At the HSE06 hybrid DFT level, lithium vanadyl phosphate(100) [Pnma] (top layer O, then O, 2 Li and O, from the bulk band edges) shows an E_vac − E_CBM of 4.08 eV.
According to r2SCAN meta-GGA, cubic double perovskite strontium magnesium tungstate(100) (top layer half a plane of Sr2O2, then MgWO4, from the bulk band edges) has an E_vac − E_CBM of 0.82 eV.
According to HSE06 hybrid DFT, a (110)-oriented surface of Y2MnO4(AsO4) [I-4m2] (top layer 2 O, then YAs, from the bulk band edges) has an E_vac − E_CBM of 5.13 eV.
According to HSE06 hybrid DFT, a (01-15)-oriented surface of strontium calcium vanadium oxide SrCa2V2O8 [R-3] (top layer O, then O and O, from the bulk band edges) has an E_vac − E_CBM of 3.00 eV.
At the r2SCAN meta-GGA level, a (010)-oriented surface of hafnium tin oxide HfSnO4 [Cmmm] (top layer O, then HfSnO2, from the bulk band edges) shows an E_vac − E_CBM of 5.29 eV.
According to HSE06 hybrid DFT, calcite-type gallium borate(10-11) (top layer half a plane of Ga, then O, from the bulk band edges) has an E_vac − E_CBM of 3.45 eV.
According to HSE06 hybrid DFT, a (01-12)-oriented surface of manganese platinum fluoride MnPtF6 [R-3] (top layer F, then 2 F, from the bulk band edges) has an E_vac − E_CBM of 5.53 eV.
According to HSE06 hybrid DFT, the (10-14) surface of CaIn2HfO6 [R3] (ending in O over 2 O, from the bulk band edges) has an E_vac − E_CBM of 3.63 eV.
According to HSE06 hybrid DFT, Cu2Al2Se3S(110) [C2] (top layer S, then Al, from the bulk band edges) has an E_vac − E_CBM of 3.68 eV.
At the r2SCAN meta-GGA level, cadmium indium sulfide(310) [Fd-3m] (top layer half a plane of InS2, then S, from the bulk band edges) shows an E_vac − E_CBM of 4.88 eV.
According to r2SCAN+rVV10, the (31-2) surface of SrCa4Se5 [C2/m] (ending in SrCa4Se5 over SrCa4Se5, from the bulk band edges) has an E_vac − E_CBM of 2.42 eV.
At the HSE06 hybrid DFT level, a (110)-oriented surface of gadolinium yttrium oxide Gd3Y13O24 [C2] (top layer Y, then GdY2O6, from the bulk band edges) shows an E_vac − E_CBM of 0.19 eV.
At the r2SCAN meta-GGA level, chalcopyrite CaGeN2(101) (top layer half a plane of N, then Ca, from the bulk band edges) shows an E_vac − E_CBM of 0.17 eV.
At the r2SCAN meta-GGA level, a (001)-oriented surface of magnesium gallium vanadium oxide MgGa2V3O8 [C2/m] (top layer Mg, then Ga, from the bulk band edges) shows an E_vac − E_CBM of 3.23 eV.
According to HSE06 hybrid DFT, a (010)-oriented surface of copper cadmium aluminum telluride CuCdAlTe3 [Cm] (top layer CuCdAlTe3, then CuCdAlTe3, from the bulk band edges) has an E_vac − E_CBM of 3.67 eV.
At the r2SCAN+rVV10 level, the (010) surface of orthorhombic CsCaI3 [Pnma] (ending in half a plane of CsI over I, from the bulk band edges) shows an E_vac − E_CBM of 1.54 eV.
In experiments on MoO3 (Pnma), the electron affinity is 6.4 eV. According to HSE06 hybrid DFT, molybdenum trioxide(110) [Pna21] (top layer half a plane of O, then half a plane of O and Mo2O3, from the bulk band edges) has an E_vac − E_CBM of 5.70 eV.
At the r2SCAN meta-GGA level, the (211) surface of Cu2ScO4 [I41/a] (ending in Cu over O, from the bulk band edges) shows an E_vac − E_CBM of 4.71 eV.
At the HSE06 hybrid DFT level, Gd2GeO5(10-1) [P21/c] (top layer O, then O and O, from the bulk band edges) shows an E_vac − E_CBM of 1.78 eV.
At the r2SCAN+U level, a (100)-oriented surface of iron oxide Fe10O11 [P-1] (top layer O, then Fe and FeO, from the bulk band edges) shows an E_vac − E_CBM of 3.30 eV.
According to HSE06 hybrid DFT, the (0001) surface of Cr2(SO4)3 [R-3] (ending in CrO3 over 3 O, from the bulk band edges) has an E_vac − E_CBM of 4.50 eV.
At the HSE06 hybrid DFT level, the (101) surface of K2NaAlP2 [Ibam] (ending in P over K2NaAl, from the bulk band edges) shows an E_vac − E_CBM of 1.25 eV.
According to r2SCAN meta-GGA, Al2GeS(110) [I-42d] (top layer Al2GeS, then Al2GeS, from the bulk band edges) has an E_vac − E_CBM of 3.85 eV.
At the HSE06 hybrid DFT level, the (010) surface of NaCdVO4 [Cmcm] (ending in 2 O over Na, from the bulk band edges) shows an E_vac − E_CBM of 3.48 eV.